First-principles data

- atomic S on the stepped Ru(10-15) surface, 1.0 S atoms per nm², energetically preferred site: BEEF-vdW on rescaled rev-vdW-DF2 geometries (remark: the same calculation in rev-vdW-DF2 missed its lab check on pure metals) adsorption energy (S taken from gaseous H2S minus H2, negative if exothermic) -2.58 eV
- single He atom on a pristine freestanding 1H-MoSe2 monolayer: RPBE-D3(0) on r²SCAN+rVV10 geometries (remark: r2SCAN+rVV10 missed its lab check on the few such cases measured) adsorption energy (in its physisorption well, negative if bound) -0.016 eV, energy relative to the free gas (in its well within the opening) 4.55 eV
- system of one NO molecule and an unsupported graphene layer with a benzene-like C6 unit cut out and each of the 6 rim atoms functionalized with one H: RPBE-D3(0) on r²SCAN+rVV10 geometries (remark: r2SCAN+rVV10 missed its lab check on the few such cases measured) adsorption energy (in its physisorption well, negative if bound) -0.182 eV
- one H2O molecule on an unsupported monolayer of h-BN perforated by an N-centred four-atom vacancy cluster with 6 singly H-capped rim atoms: rev-vdW-DF2 on r²SCAN+rVV10 geometries (remark: r2SCAN+rVV10 missed its lab check on the few such cases measured) adsorption energy (in its physisorption well, negative if bound) -0.360 eV